Simulation summary

hydroxylated (101) face of α-cristobalite SiO2 with 4.9 OH nm⁻² present as single silanols, band of the wag of SiH2 bonded to two O (mixed with the Si-O stretch of OH bonded to Si; one mode per cell) at the reacting site after the step O-SiH2I* + H2O → O-SiH2(OH)* + HI (earlier: SiH2I2 binds at O-H and loses I as HI), 1.6 nm² cell by PBEsol (remark: not checked against measurements; the product may have lower forms; rough, from few k-points) => infrared intensity (per cell, summed over both in-plane directions) 350 km/mol